According to DFT (LDA), monoclinic Pb2HgS2I2 (C2/m) has a hole effective mass mh* harmonically averaged over directions of 0.947 mₑ, a polycrystalline shear modulus in the Voigt-Reuss-Hill approximation of 12.33 GPa, a VRH Young's modulus of 32.87 GPa, a ν_VRH of 0.333 and an isotropic aggregate VP of 2.592 km s⁻¹.
At the DFT-r2SCAN level, cubic Ce3GeN (Pm-3m) shows a density of states within about 0.2 eV of the Fermi energy of 1.440 states/eV per atom, a spin polarisation of the electronic states near the Fermi level of 46.03 % and a maximum site-projected spin moment of 0.844 Bohr magnetons.
At the rVV10 level, rhombohedral C6H18B3Cl6N3Pb3 (R3c) shows a K0 of 15 GPa.
At the HSE12 level, triclinic C6H4S4 (P-1) shows a theoretical band-gap energy of 2.95 eV.